formula; space group; system; method; remark; theoretical band gap [eV]; experiment
VBPO; P4/nmm; -; MS2; -; 0.00; -
CaFeSb2O6; R3; -; DFT-HSE06; doubtful: the run may have ended in a false, metastable or unconverged electronic or spin state; 0.00; -
IrCu15; P-6m2; -; DFT-HSE06; -; 0.00; -
K2ZrTaC6; Fm-3m; -; DFT-HSE06; -; 0.00; -
TiB; Pnma; -2.4% biaxial strain in the (010) plane; rVV10; -; 0.00; unstrained TiB (Pnma): band gap 0 eV (a metal, no gap)
BeZn3TeS3; Amm2; -; DFT-HSE06; -; 2.48; -
FeTi2Si2; C2/m; biaxial ε∥ = -1%, (001) plane; DFT-r2SCAN; -; 0.00; -
Cu2NiSn; P4/mmm; ε_[110] = -4.5%, uniaxial; DFT-PBEsol; -; 0.00; -
Ru7GeSi6; P4/mmm; -; vdW-DF2; -; 0.00; -
Ag3Ru4; R-3m; biaxial ε∥ = +2%, (0001) plane; DFT-r2SCAN; -; 0.00; -
CdSr2O3; C2/m; -; DFT-HSE06; -; 3.54; -
PbSe2; Pbcn; -; PBE0; -; 1.28; -
Sn6Se5Te; C2/m; at a pressure of 2 GPa; DFT-r2SCAN; -; 0.00; -
CoAg3C6N6; P-31m; -; RS-DDH; -; 5.79; -
K2Sn2O5; C2/m; -; DFT-HSE06; -; 2.92; -
Sc5Pt4Sn; P4/mmm; +0.8% uniaxial strain along [100]; MVS; -; 0.00; -
Sn3Si3C4Ge2; P3m1; at 4 GPa; mBEEF; -; 0.00; -
WPtNi6; P4/mmm; -; LDA (VWN); -; 0.00; -
LaH2Br; R-3m; -; PBEsol+D3(BJ); -; 2.01; -
Sc2OS2; P4/nmm; +3.6% biaxial (001) strain at constant perpendicular cell length; SCAN; -; 0.39; -
Au8Zn2Cd; C2/m; -; DFT-r2SCAN; -; 0.00; -
YScTi2V2Ir4; C222; biaxial ε∥ = -1.5%, (001) plane; HISS; -; 0.00; -
C4H11NO2S; Pmn21; +2.25% shear strain between [100] and [001]; HSE06+D3; -; 7.79; -
Y4In3GaO12; P-1; -; DFT-HSE06; -; 4.41; -
LiSc2BiO6; R3; ordered, space group R3, 75% unlike pairs; DFT-PBEsol; -; 2.18; -
SbS; C2/c; at 3 GPa; PBEsol+D3(BJ); -; 0.23; -
Sn4C5; C2/m; -; DFT-HSE06; -; 0.00; -
PtRhNiAl3; P4mm; +2.4% uniaxial strain along [110]; DFT-HSE06; -; 0.00; -
Mo15Sn2Se19; R-3c; biaxial ε∥ = -3%, (0001) plane; GFN1-xTB (tight binding); -; 0.00; -
Au5Pd2Zn; I4/mmm; -; DFT-HSE06; -; 0.00; -
YZnPb; P63/mmc; biaxial ε∥ = -1.5%, (11-20) plane; DFT-HSE06; -; 0.00; -
AuCu2S2; I4/mmm; in the unit cell of AuAg2S2; r²SCAN+D3(BJ); -; 0.00; -